Task: estimate the r2SCAN + SOC result for SnCo$_{2}$LaSb [P4/nmm].
Answer: orbital contribution to the La magnetic moment with spins oriented along the a axis -0.008 μB

Task: estimate the r2SCAN + SOC result for Zr5CoPb3 [P63/mcm].
Answer: m$_{L}$(Pb) with spins along the c direction 0.004 μB and orbital contribution to the Pb magnetic moment with spins oriented along the a axis 0.006 μB

Task: estimate the r2SCAN + SOC result for VCoIrZn [F-43m].
Answer: m$_{L}$(Co) with spins along the c direction 0.043 μB, m$_{L}$(Ir) with spins along the c direction 0.028 μB, orbital contribution to the Co magnetic moment with spins oriented along the a axis 0.035 μB and orbital contribution to the Ir magnetic moment with spins oriented along the a axis 0.013 μB

Q: What does r2SCAN + SOC give for MnMo2O8 [P-1]?
A: The m$_{L}$(Mn) with the spin axis along [−0.18 −0.54 1] is -0.018 μB and the m$_{L}$(Mn) with the spin axis along [1 0.02 0.05] is -0.016 μB.

Task: estimate the r2SCAN + SOC result for Ir$_{4}$CrTi$_{5}$ [P4/mmm].
Answer: m$_{L}$(Cr) with spins along the c direction 0.004 μB and orbital contribution to the Cr magnetic moment with spins oriented along the a axis 0.007 μB

Task: estimate the r2SCAN + SOC result for Ni$_{2}$MnMg [P4/mmm].
Answer: m$_{L}$(Mn) with spins along the c direction 0.014 μB and orbital contribution to the Mn magnetic moment with spins oriented along the a axis 0.014 μB

Task: estimate the r2SCAN + SOC result for RhCoBaP$_{2}$ [I-4m2].
Answer: m$_{L}$(Co) with spins along the c direction 0.028 μB and μ$_{orb}$ of Co (spins ∥ [110]) 0.040 μB

Task: estimate the r2SCAN + SOC result for GdGeSbO6 [P312].
Answer: m$_{L}$(Gd) with spins along the c direction 0.015 μB and μ$_{orb}$ of Gd (spins ∥ [1 −1 0]) 0.016 μB

Task: estimate the r2SCAN + SOC result for CoCrBaP$_{2}$ [I-4m2].
Answer: m$_{L}$(Cr) with spins along the c direction 0.001 μB, m$_{L}$(Co) with spins along the c direction 0.059 μB, m$_{L}$(P) with spins along the c direction 0.002 μB, orbital contribution to the Cr magnetic moment with spins oriented along the a axis -0.006 μB, orbital contribution to the Co magnetic moment with spins oriented along the a axis 0.070 μB and orbital contribution to the P magnetic moment with spins oriented along the a axis 0.002 μB

Task: estimate the r2SCAN + SOC result for PdRhCo$_{2}$ [P4/mmm].
Answer: m$_{L}$(Rh) with spins along the c direction 0.062 μB, m$_{L}$(Pd) with spins along the c direction 0.030 μB, orbital contribution to the Rh magnetic moment with spins oriented along the a axis 0.063 μB and orbital contribution to the Pd magnetic moment with spins oriented along the a axis 0.037 μB

Task: estimate the r2SCAN + SOC result for GdLaCs$_{2}$O$_{4}$ [P-3m1].
Answer: orbital contribution to the Gd magnetic moment with spins oriented along the a axis 0.016 μB and m$_{L}$(Gd) with the spin axis along [−0.09 −0.18 1] 0.019 μB

Q: What does r2SCAN + SOC give for Fe$_{2}$TaSc [P4/mmm]?
A: The m$_{L}$(Fe) with spins along the c direction is 0.020 μB and the orbital contribution to the Fe magnetic moment with spins oriented along the a axis is 0.017 μB.

Q: What does r2SCAN + SOC give for Fe$_{4}$HfSi$_{2}$ [Pnnm]?
A: The orbital contribution to the Si magnetic moment with spins oriented along the a axis is -0.001 μB and the Si orbital magnetic moment (spin quantization axis along b) is -0.003 μB.

Q: What does r2SCAN + SOC give for Mn$_{2}$TaTi$_{3}$ [P4/mmm]?
A: The m$_{L}$(Ta) with spins along the c direction is 0.005 μB, the m$_{L}$(Mn) with spins along the c direction is 0.010 μB, the orbital contribution to the Ta magnetic moment with spins oriented along the a axis is 0.002 μB and the orbital contribution to the Mn magnetic moment with spins oriented along the a axis is 0.015 μB.

Q: What does r2SCAN + SOC give for ZnCo$_{2}$La [R3m]?
A: The m$_{L}$(La) with spins along the c direction is -0.003 μB, the m$_{L}$(Zn) with spins along the c direction is -0.003 μB, the orbital contribution to the La magnetic moment with spins oriented along the a axis is -0.014 μB and the orbital contribution to the Zn magnetic moment with spins oriented along the a axis is 0.000 μB.

Q: What does r2SCAN + SOC give for CrNbB$_{3}$ [Cmcm]?
A: The m$_{L}$(Cr) with the spin axis along [0 0.17 1] is -0.004 μB and the m$_{L}$(Cr) with the spin axis along [0 −0.16 1] is -0.003 μB.

Q: What does r2SCAN + SOC give for AlRhCoHf [F-43m]?
A: The orbital contribution to the Rh magnetic moment with spins oriented along the a axis is 0.004 μB.

Task: estimate the r2SCAN + SOC result for AgPd$_{2}$Mn [P4/mmm].
Answer: m$_{L}$(Mn) with spins along the c direction 0.010 μB and orbital contribution to the Mn magnetic moment with spins oriented along the a axis 0.011 μB

Task: estimate the r2SCAN + SOC result for CrSiF$_{6}$ [P-1].
Answer: m$_{L}$(Cr) with the spin axis along [1 0.46 −0.55] -0.012 μB

Q: What does r2SCAN + SOC give for IrBiYO$_{6}$ [P-31c]?
A: The m$_{L}$(Ir) with spins along the c direction is -0.009 μB, the m$_{L}$(O) with spins along the c direction is 0.010 μB, the μ$_{orb}$ of Ir (spins ∥ [1 −1 0]) is -0.020 μB and the μ$_{orb}$ of O (spins ∥ [1 −1 0]) is 0.009 μB.

Task: estimate the r2SCAN + SOC result for GaFe$_{2}$La [Pmma].
Answer: m$_{L}$(La) with spins along the c direction -0.009 μB, m$_{L}$(Ga) with spins along the c direction -0.002 μB, orbital contribution to the La magnetic moment with spins oriented along the a axis -0.010 μB and orbital contribution to the Ga magnetic moment with spins oriented along the a axis -0.003 μB

Q: What does r2SCAN + SOC give for Fe$_{6}$YAs$_{4}$ [P-6m2]?
A: The m$_{L}$(Y) with the spin axis along [−0.17 −0.35 1] is 0.000 μB and the orbital contribution to the Y magnetic moment with spins oriented along the a axis is 0.003 μB.

Q: What does r2SCAN + SOC give for CrNi15Ge4 [P4/mmm]?
A: The m$_{L}$(Cr) with spins along the c direction is -0.004 μB and the orbital contribution to the Cr magnetic moment with spins oriented along the a axis is 0.004 μB.

Task: estimate the r2SCAN + SOC result for IrFeYGe$_{2}$ [I-4m2].
Answer: Y orbital magnetic moment (spin quantization axis along b) -0.001 μB, m$_{L}$(Y) with the spin axis along [1 0 −0.16] -0.006 μB and m$_{L}$(Fe) with the spin axis along [1 0 −0.16] 0.072 μB

Task: estimate the r2SCAN + SOC result for Ni$_{6}$CrTi [P-6m2].
Answer: m$_{L}$(Cr) with spins along the c direction 0.011 μB and orbital contribution to the Cr magnetic moment with spins oriented along the a axis 0.007 μB

Task: estimate the r2SCAN + SOC result for MnF$_{3}$ [P4$_{2}$/mnm].
Answer: m$_{L}$(Mn) with spins along the c direction -0.005 μB and orbital contribution to the Mn magnetic moment with spins oriented along the a axis -0.015 μB

Q: What does r2SCAN + SOC give for AlGaIr$_{2}$Fe$_{2}$Zr$_{2}$ [P-4m2]?
A: The m$_{L}$(Fe) with spins along the c direction is 0.059 μB, the orbital contribution to the Fe magnetic moment with spins oriented along the a axis is 0.064 μB and the orbital contribution to the Ir magnetic moment with spins oriented along the a axis is 0.009 μB.

Task: estimate the r2SCAN + SOC result for Ti2Co3Zn2 [R-3m].
Answer: m$_{L}$(Ti) with spins along the c direction -0.012 μB

Task: estimate the r2SCAN + SOC result for Co$_{9}$Mg$_{2}$Y [R-3m].
Answer: m$_{L}$(Y) with the spin axis along [−0.04 0.04 1] -0.032 μB and μ$_{orb}$ of Y (spins ∥ [110]) -0.018 μB

Task: estimate the r2SCAN + SOC result for Ag2Mn2AlS6 [C2/m].
Answer: m$_{L}$(Ag) with the spin axis along [1 0 0.39] 0.005 μB

Task: estimate the r2SCAN + SOC result for Co$_{9}$Nb$_{2}$Zr [R-3m].
Answer: m$_{L}$(Zr) with spins along the c direction -0.028 μB, m$_{L}$(Nb) with spins along the c direction 0.009 μB, orbital contribution to the Zr magnetic moment with spins oriented along the a axis -0.030 μB and orbital contribution to the Nb magnetic moment with spins oriented along the a axis 0.008 μB

Task: estimate the r2SCAN + SOC result for V$_{2}$MnO$_{6}$ [P-31m].
Answer: m$_{L}$(Mn) with spins along the c direction -0.004 μB and μ$_{orb}$ of Mn (spins ∥ [1 −1 0]) -0.005 μB